Crystal & Space group & Method & RI (long-wavelength limit) & ε$_{inf}$ & Refractive index at 589 nm & Double refraction at long wavelengths & Optical anisotropy Δn (589 nm) & V-number \\
\hline
Rb2CaPbCl6 & P21/c & r2SCAN shifted to the HSE06 gap + SOC & 1.75 & 3.08 & 1.79 & 0.008 & 0.009 & 26 \\